DFT results

Calculations on a vacuum-separated ZrO2 (111) slab containing 5 cation planes and constructed from the non-centrosymmetric orthorhombic structure (space group Pca2_1) (top and bottom surfaces each with 2 NH replacing oxygen per 46 Å² cell, polar direction c) with one-shot HSE06 on r2SCAN+rVV10 orbitals and geometries (remark: this method missed its lab check; sensitive to the arrangement of H; the k-mesh can miss a band edge) yield an IP (bulk VBM, P⁺ surface) of 6.22 eV and a bulk-based ionization potential (IP) of the negative polar face of 7.62 eV.
Calculations on an unsupported 8-cation-layer HfO2 (001) slab cleaved from the monoclinic P21/c phase (26 Å² surface cell, 2 × (one O swapped for 2 F) on each of the top and bottom faces) with one-shot HSE06 on r2SCAN+rVV10 orbitals and geometries (remark: this method missed its lab check; the k-mesh can miss a band edge) yield an ionization energy from the bulk VBM averaged over both surfaces of 10.22 eV.